Simulation summary

Within LDA, the (100) surface of Sr2Cu (I4/mmm) (9.5 Å film) (remark: doubtful: it includes the strain energy of another functional's geometry) is found to have a surface energy per unit area of 0.65 J/m2. an Au1 In1 Sr1(010) slab (Pnma) (slab thickness = 9.5 Å) was studied in LDA (remark: doubtful: it includes the strain energy of another functional's geometry), where its surface energy per unit area equals 1.03 J/m2. The (100) surface of YB2C (Pbam) (13.4 Å film) was studied in MS-B86bl (remark: doubtful: it includes the strain energy of another functional's geometry), where its surface energy per unit area equals 2.40 J/m2. an Au1 Cu1 Rh1 Zn1(110) slab (F4̄3m) (slab thickness = 10.6 Å) was studied in PET-OMAD-S (machine-learned potential), where its surface energy per unit area equals 1.48 J/m2.